DFT-HSE06 gives FeAl [Imma] (+3% biaxial strain in the (001) plane, other dimensions held) (remark: doubtful: it relaxed to a cell whose proportions differ from the given one's by over 8%; without LO-TO splitting) a highest phonon wavenumber at q = 0 (without LO–TO splitting) of 339 cm⁻¹.

N12 predicts that Ti2WPd [P4/mmm] has a ρλ perpendicular to the c-axis of 9.481 10⁻¹⁶ Ω m² and a product of resistivity and electron mean free path along the c direction of 18.41 10⁻¹⁶ Ω m².

DFT-PBEsol predicts that tetragonal LiBeP [P4/nmm, tetragonal] (uniaxially strained by +1.5% along [001], zero transverse strain) has a calculated minimum vertical band gap of 1.518 eV.

DFT-r2SCAN predicts that NiAs-type magnesium selenide has a mean electronic dielectric constant ε∞ of 5.818, a directionally averaged long-wavelength refractive index of 2.412 and a double refraction (ne − no) of -0.003. In the lab, MgSe (phase not stated) shows a refractive index of 2.42 (at 589 nm). In the lab, MgSe (rock-salt, Fm-3m) shows an electronic permittivity of 5.95.

DFT-HSE06 predicts that orthorhombic Pb₃Ge₅ [Pmm2, orthorhombic] has an electronic density of states near the Fermi level (within about 0.4 eV) of 0.147 states/eV per atom.

DFT-r2SCAN gives In2S3 [Imm2] (-1% uniaxial strain along [100]) an a-axis lattice constant of 3.927 Å, a unit-cell parameter b of 12.04 Å, a cell parameter along the c axis of 5.621 Å, a theoretical density of 4.071 g/cm^3, a mean distance to the closest neighbouring atom of 2.441 Å and a shortest S–neighbor distance in the first coordination shell of 2.395 Å. Experiment gives unstrained In2S3 (β, I41/amd) a density of 4.613 g/cm³ (single crystal).

DFT (LDA) predicts that orthorhombic Sc₃AlN [Cmmm, orthorhombic] has an E_form of -1.25 eV/atom.

DFT-r2SCAN gives velikite (Cu₂HgSnS₄) (+0.75% (001) biaxial strain) a total energy per atom referenced to zero strain of 0.521 meV/atom and a half-trace of the in-plane stress tensor (compression negative) of 0.525 GPa.